Computed values

wurtzite gallium mononitride, (Sc_Ga + Si_Ga) complex, charge +1, C1 symmetry, local vibrational mode: the 5th highest of 7, in a phonon gap
functional: r²SCAN
remark: its lab check passed, but had no case like this
isotope shift of the harmonic wavenumber (³⁰Si in place of ²⁸Si at the defect's Si): -5.5 cm-1